Calculated properties

When a Fe-on-Mn substitution (FeMn) (next to 6 Al and 6 Mn) in rhombohedral Mn$_5$Al$_8$ (1 out of 10) is calculated with HSE (remark: doubtful), the substitutional energy is -0.36 eV.
We ran PET-OMat-S (machine-learned potential) on Hf substituting for Ti in ZrTiPd (space group I4mm) (1 in 9) and found that its substitutional energy is -0.09 eV.
When Sn substituting for Ge in Ag2CdGeS4 (space group Pna21) (1 in 4) is calculated with GGA-PBEsol, the substitutional energy is 0.03 eV.
When a Mg-on-Au substitution (MgAu) in intermetallic CaAuBi (space group Cmc2$_1$, #36) (1 out of 8) is calculated with rev-vdW-DF2 (remark: doubtful: it includes the strain energy of another functional's geometry), the substitutional energy is 0.76 eV.
When a Te-on-Cl substitution (TeCl) in Ag$_2$ClF$_2$ (space group Fddd, #70) (1 out of 6) is calculated with SOGGA (remark: doubtful: it includes the strain energy of another functional's geometry), the substitutional energy is 0.64 eV.
When an As-on-Bi substitution (AsBi) in BaBi$_2$Al$_2$O$_7$ (barium bismuth aluminum oxide) (space group R32, #155) (1 out of 8) is calculated with GGA-PBEsol, the substitutional energy is -0.73 eV.
We ran LDA on an As-on-P substitution (AsP) (site 6 of 6) in InGa$_2$P$_3$ (indium gallium phosphide) (space group Pm, #6) (1 out of 12) (remark: doubtful: it includes the strain energy of another functional's geometry) and found that its substitutional energy is 0.15 eV.
When Zr substituting for Ca in CaCuIn2 (space group Cmcm) (1 in 8) is calculated with r2SCAN+SOC (remark: doubtful: it includes the strain energy of another functional's geometry), the substitutional energy is 1.11 eV.
We ran rVV10 on Te substituting for Br (next to 2 Mg and 1 Ni) in Mg2NiBr6 (space group C2/m) (1 in 18) and found that its substitutional energy is 2.59 eV.
We ran HSE on an As-on-Ga substitution (AsGa) in Ga$_2$S$_2$Te (space group I4$_1$md, #109) (1 out of 12) and found that its substitutional energy is 2.69 eV.
When Lu substituting for V in Ba3V2O8 (space group R-3m) (1 in 4) is calculated with GGA-PBEsol, the substitutional energy is 4.87 eV.
When a Co-on-Ge substitution (CoGe) in MnGaGe (manganese gallium germanide) (space group P4/nmm, #129) (1 out of 8) is calculated with r²SCAN (remark: doubtful), the substitutional energy is 0.13 eV.
When a Hf-on-Zr substitution (HfZr) in intermetallic ScZrBi (space group I4/mmm, #139) (1 out of 10) is calculated with BEEF-vdW (remark: doubtful: it includes the strain energy of another functional's geometry), the substitutional energy is 0.32 eV.
When Sr substituting for Ba in Ba2P (space group Cmce) (1 in 16) is calculated with HSE (remark: doubtful: the cells may differ in a second way, such as a distortion that only some of them made, so their differences needn't come from the stated change), the substitutional energy is 0.06 eV.
We ran r2SCAN+D3(BJ) on Sb substituting for Ga in wurtzite GaAs (space group P63mc) (1 in 18) (remark: doubtful: it includes the strain energy of another functional's geometry) and found that its substitutional energy is 2.67 eV.
When Zr substituting for Ta in Ta2Nb4Si5 (space group C2/c) (1 in 8) is calculated with r²SCAN, the substitutional energy is 0.08 eV.
When Pb substituting for Ag in AgAlO2 (space group Pna21) (1 in 8) is calculated with GAM (remark: doubtful: it includes the strain energy of another functional's geometry), the substitutional energy is -0.14 eV.
We ran MS0 on a S-on-Se substitution (SSe) (site 4 of 4) in PbSnSe$_2$ (lead tin selenide) (space group P2/m, #10) (1 out of 16) (remark: doubtful: it includes the strain energy of another functional's geometry) and found that its substitutional energy is 0.06 eV.
When As substituting for Se (site 1 of 2) in Hg4SSe3 (space group Pmn21) (1 in 12) is calculated with MACE-MPA-0 (machine-learned potential), the substitutional energy is 0.86 eV.
When Hg substituting for Al in rhombohedral LaAlO3 (space group R-3c) (1 in 14) is calculated with MACE-MPA-0 (machine-learned potential), the substitutional energy is 9.70 eV.
When a W-on-Re substitution (WRe) in LiBa$_2$ReN$_4$ (lithium barium rhenium nitride) (space group P2$_1$/m, #11) (1 out of 4) is calculated with GGA-PBEsol (remark: doubtful: two programs disagree under PBEsol), the substitutional energy is 0.90 eV.
When Mn substituting for Ti in TiRhAs (space group P31m) (1 in 9) is calculated with r²SCAN, the substitutional energy is 1.39 eV.
We ran GGA-PBEsol on a Pb-on-Ga substitution (PbGa) in intermetallic ZrNi$_4$Ga (space group F$\bar{4}$3m, #216) (1 out of 4) and found that its substitutional energy is 1.33 eV.
We ran HSE06+D3(BJ) on As substituting for Se (next to 2 Pt and 1 Sn) in SnPtSe4 (space group C2/m) (1 in 24) and found that its substitutional energy is 1.10 eV.
When Cu substituting for Cd in Fr2CdTe2 (space group Ibam) (1 in 6) is calculated with r2SCAN+D3(BJ) (remark: doubtful: it includes the strain energy of another functional's geometry), the substitutional energy is 1.83 eV.
We ran HSE on a Zn-on-Al substitution (ZnAl) (next to 6 Al and 8 Ni) in intermetallic PtNi$_2$CuAl$_4$ (space group P4mm, #99) (1 out of 16) (remark: doubtful: it includes the strain energy of another functional's geometry) and found that its substitutional energy is 0.83 eV.
When a Sn-on-In substitution (SnIn) (site 3 of 3) in In$_5$Ga$_2$Sb$_7$ (indium gallium antimonide) (space group F222, #22) (1 out of 15) is calculated with SevenNet-0 (machine-learned potential), the substitutional energy is 0.05 eV.
When Nb substituting for Hf in CaHfIr (space group P4/nmm) (1 in 8) is calculated with PET-OMAD-S (machine-learned potential), the substitutional energy is 0.91 eV.
When a P-on-As substitution (PAs) (site 3 of 3) in Ba$_2$Au$_3$CuAs$_4$ (barium gold copper arsenide) (space group C222, #21) (1 out of 12) is calculated with HSE, the substitutional energy is 0.14 eV.
When a S-on-B substitution (SB) in Ta$_3$B$_2$ (tantalum boride) (space group P4/mbm, #127) (1 out of 12) is calculated with LDA (remark: doubtful: it includes the strain energy of another functional's geometry), the substitutional energy is 0.41 eV.
We ran SevenNet-0 (machine-learned potential) on an As-on-N substitution (AsN) (5-fold site) in Rb$_2$N$_3$I (space group P4/mbm, #127) (1 out of 12) and found that its substitutional energy is 1.91 eV.
We ran GGA-PBEsol on a Sb-on-Cr substitution (SbCr) (next to 5 Cr and 7 Ga) in intermetallic Cr$_3$Ga$_4$ (space group C2/m, #12) (1 out of 18) (remark: doubtful) and found that its substitutional energy is 1.98 eV.